r2SCAN+rVV10 predicts that the (011) facet of ThWGe2 (Pnma) has a specific surface energy of 1.57 J/m^2.
r2SCAN meta-GGA predicts that the (211) surface of ZrTiCo4 (F-43m) has a specific surface energy of 2.48 J/m^2.
r2SCAN+rVV10 predicts that the (401) facet of BaBiBS4 (C2/m) has a specific surface energy of 0.36 J/m^2.
DFT (PBEsol) predicts that the (21-31) facet of iridium monoboride (IrB) (P-6m2) has a specific surface energy of 2.32 J/m^2.
r2SCAN meta-GGA predicts that the (0001) surface of LaTaSi3 (P63/mmc) has a specific surface energy of 1.61 J/m^2.
r2SCAN meta-GGA gives the (11-20) facet of barium hexafluorostannate (BaSnF6) (R-3) a specific surface energy of 0.29 J/m^2.
DFT (PBEsol) predicts that the (01-12) facet of NiCu2 (P-3m1) (spin-unpolarized) has a specific surface energy of 2.11 J/m^2.
r2SCAN meta-GGA gives the (010) facet of α′-gallium(III) sulfide (Cc) a specific surface energy of 0.44 J/m^2.
r2SCAN meta-GGA predicts that the (001) facet of Sr3Pd2Bi3 (Cmcm) has a specific surface energy of 0.50 J/m^2.
r2SCAN+rVV10 gives the (001) facet of Ag2MgSiTe4 (I-42m) a specific surface energy of 0.34 J/m^2.
r2SCAN meta-GGA predicts that the (221) surface of V6AuAl (Pm-3) has a specific surface energy of 2.40 J/m^2.
r2SCAN meta-GGA gives the (102) facet of Ba3SrSb2O9 (P-1) a specific surface energy of 1.03 J/m^2.
r2SCAN meta-GGA gives the (110) surface of Ni2PtGa (P4/mmm) a specific surface energy of 1.84 J/m^2.
r2SCAN meta-GGA gives the (110) surface of Er4Pd3Cu (Pmm2) a specific surface energy of 1.23 J/m^2.
r2SCAN meta-GGA predicts that the (0001) facet of HfTiZnN (P63mc) has a specific surface energy of 1.81 J/m^2.
RPBE gives the (001) facet of Cu21Ag19 (P1) a specific surface energy of 0.65 J/m^2.
r2SCAN meta-GGA gives the (101) surface of Tl24HgZn7Cl40 (I-4m2) a specific surface energy of 0.17 J/m^2.
r2SCAN meta-GGA gives the (110) facet of HfSn (P213) a specific surface energy of 1.17 J/m^2.
r2SCAN meta-GGA predicts that the (110) facet of Zr4CoPd (I422) has a specific surface energy of 1.82 J/m^2.
r2SCAN meta-GGA predicts that the (11-22) surface of VAl5 (P6322) has a specific surface energy of 1.36 J/m^2.
r2SCAN meta-GGA predicts that the (011) facet of Ag2CdGeTe3Se (P1) has a specific surface energy of 0.27 J/m^2.
r2SCAN meta-GGA gives the (100) surface of Sc3GeC (Pm-3m) a specific surface energy of 1.35 J/m^2.
r2SCAN meta-GGA gives the (001) facet of Mn5Fe3 (Cmmm) a specific surface energy of 2.02 J/m^2.
r2SCAN+rVV10 gives the (100) facet of CsCl-type HfRu a specific surface energy of 3.06 J/m^2.
r2SCAN meta-GGA gives the (10-11) surface of Ti2PdN (P63/mmc) a specific surface energy of 1.96 J/m^2.
DFT (PBEsol) predicts that the (331) facet of L21 Ni2TiGa (spin-unpolarized) has a specific surface energy of 2.16 J/m^2.
r2SCAN meta-GGA gives the (100) facet of Sc16RhAl47 (I4/mmm) a specific surface energy of 1.57 J/m^2.
r2SCAN+U predicts that the (01-12) surface of NaBi2FeO6 (R3) (remark: may be polar) has a specific surface energy of 0.78 J/m^2.
r2SCAN+rVV10 predicts that the (10-2) facet of diselenium pentoxide (Se2O5) (P21/c) has a specific surface energy of 0.22 J/m^2.
r2SCAN meta-GGA gives the (111) facet of Pd4Se (P-421c) a specific surface energy of 1.21 J/m^2.
r2SCAN meta-GGA predicts that the (10-13) facet of ScTiB4 (P6/mmm) has a specific surface energy of 3.15 J/m^2.
r2SCAN meta-GGA predicts that the (112) surface of SrMg2V2O8 (I41cd) (remark: perhaps lowered by a distortion) has a specific surface energy of 0.99 J/m^2.